Calculated properties

Crystal; Symmetry; Case; Theory; Remark; Result; experiment
stage-1 potassium graphitide; -; -; r2SCAN; -; "r2SCAN plasma frequency 4.18 eV; r2SCAN square-wire resistivity ρ (w = 8 nm, T = 300 K) 13.3 μΩ·cm; electrical resistivity due to phonon scattering at 77 K, calculated with Ziman's formula and the r2SCAN functional 1.28 μΩ·cm; Drude momentum relaxation time at room temperature calculated with r²SCAN 26.7 fs; r2SCAN relative temperature coefficient of the electron-phonon resistivity, d(ln ρ)/dT, at room temperature 0.575 % per K; resistivity anisotropy ρ_max/ρ_min 33.56"; plasma energy 5.8 eV (unscreened, graphite intercalation compound, EELS)
Mg3H4O; R-3m; -; HSE06; -; calculated Eg^dir 6.00 eV; -
Sn4SbPTe4; C2/m; -; r2SCAN; -; cell volume per atom 30.1 Å^3/atom; -
BiSb4S8; F-43m; -; r2SCAN+rVV10, for the best-conducting or the mean polarisation; above a zero of ε1 at 0.13 eV that is too damped to count; lowest plasmon energy ħω_p (highest-conductivity or averaged polarization) 0.64 eV; -
Ag2CuO4; P21/c; -; r2SCAN+U; -; magnetic moment 0.00 Bohr magnetons per atom; -
BaAgP3; R-3m; -; a search for other structures (LDA, from learned potentials' guesses); -; energy of the lowest-lying other polymorph found by crystal structure prediction with respect to the given structure -143 meV/atom; -
AlZr3N2; P63/mmc; -; r2SCAN; -; formation energy from the elements -1.44 eV/atom; -
Al3Ti4Ta2NbO20; Pnc2; -; r2SCAN; -; "volumetric mass density 5.70 g cm⁻³; formation energy with respect to competing phases 35 meV/atom; cohesion energy 6.82 eV/atom"; -
TiZn3Si; P4/nmm; -; r2SCAN; -; bulk elastic modulus 117 GPa; -
Mn2Al3Ge; C2; -; r2SCAN; -; "rigidity modulus 59 GPa; E 145 GPa"; -
PdSeS; P212121; -; r2SCAN+rVV10; -; cell volume per atom 20.6 Å^3/atom; -
RbKGa2O4; Pbca; -; r2SCAN+rVV10; -; "volumetric mass density 4.40 g cm⁻³; formation energy with respect to competing phases 8 meV/atom; cohesion energy 4.44 eV/atom"; -
Li2BeGeS4; Pna21; -; HSE06; -; "calculated Eg^dir 3.71 eV; calculated fundamental gap including spin–orbit effects 3.70 eV"; -
ReTcAlB2; Cmcm; -; r2SCAN; -; bulk elastic modulus 289 GPa; -
Rb2UWSb2O12; Pmc21; -; r2SCAN; -; "volumetric mass density 5.81 g cm⁻³; formation energy with respect to competing phases 6 meV/atom; cohesion energy 5.27 eV/atom"; -
FeGaRh2O6; Pc; -; r2SCAN+U; -; "volumetric mass density 7.15 g cm⁻³; formation energy with respect to competing phases 53 meV/atom"; -
Lu2TeS2; Immm; gap: HSE06, wavelength: 589, thickness: 500; an independent-particle absorption spectrum with spin-orbit coupling (r2SCAN, with HSE06's shift); -; "calculated absorption onset relative to the band gap with spin–orbit coupling 0.46 eV; n(589 nm) with SOC 2.81; birefringence at 589 nm with SOC 0.429"; -
CsGa5Te8; I-4m2; temperature: 600, bands: hse06, carriers: holes, doping: 19; r2SCAN's bands fitted to HSE06's (with spin-orbit coupling); -; E_CBM − E_VBM of the bands used (HSE06+SOC) 1.23 eV; -
KHf2Pt2BiSb2; P3m1; -; r2SCAN; -; calculated energy band gap 0.18 eV; -
YAsO3; P41212; -; r2SCAN+rVV10; -; calculated energy band gap 3.53 eV; -
ordered CdSb0.5As0.5; P21/c; -; r2SCAN+rVV10; -; lattice thermal conductivity along the most conductive direction at room temperature (BTE, r2SCAN) 0.65 W/(m·K); -
Mo3Re4Al; Im-3m; -; PBEsol; -; cell volume per atom 14.7 Å^3/atom; -
Mg2Ga2O5; C2/m; -; r2SCAN; -; "rigidity modulus 98 GPa; E 246 GPa"; -
ZnSi6P2; I41/amd; -; r2SCAN; -; "volumetric mass density 2.78 g cm⁻³; formation energy with respect to competing phases 39 meV/atom; cohesion energy 4.17 eV/atom"; -
4H-aluminium nitride; P63mc; temperature: 300; r2SCAN; -; "lattice thermal conductivity along the most conductive direction at room temperature (BTE, r2SCAN) 256.86 W/(m·K); lattice contribution to the thermal conductivity at room temperature (directional average, single isotope per element, r2SCAN + BTE) 240.64 W/(m·K); fractional four-phonon contribution to the inverse lifetime of heat-carrying phonons at room temperature from Boltzmann transport theory at the r2SCAN level 2.0 %; phonon mean free path at which the normalized cumulative κL reaches 0.5 (BTE with r2SCAN, T = 300 K) 183.0 nm; κL along a at room temperature (BTE, r2SCAN) 256.86 W/(m·K); κph(300 K) parallel to b from the Peierls–Boltzmann equation at the r²SCAN level 256.86 W/(m·K)"; AlN (wurtzite, P63mc): thermal conductivity 2.5 W/(cm K) (single crystal, 300 K)
Na2BaO; I4/mmm; spin-orbit: if heavy; phonons alone in r2SCAN, at 300 K; -; "ρph(300 K) from r2SCAN with any SOC correction 8.58 μΩ·cm; r2SCAN electron mean free path at room temperature, including any spin-orbit correction 34.5 nm"; -
Sc2TeSe2; Immm; -; HSE06+D3; -; "calculated Eg^dir 1.96 eV; volumetric mass density 4.95 g cm⁻³; formation energy with respect to competing phases 50 meV/atom"; -
MoCrAlB2; Cmcm; -; r2SCAN; -; formation energy from the elements -0.41 eV/atom; -
barium gallate; P-31m; -; r2SCANh; -; formation energy from the elements -2.46 eV/atom; -
Li2Mg2GaAlN4; P21; -; r2SCAN+rVV10; -; cell volume per atom 9.9 Å^3/atom; -
LaGdTi2O7; P21; -; r2SCAN+U; -; bulk elastic modulus 163 GPa; -
KCdAlTe3; C2/c; -; r2SCAN; -; "volumetric mass density 4.33 g cm⁻³; formation energy with respect to competing phases 8 meV/atom; cohesion energy 2.88 eV/atom"; -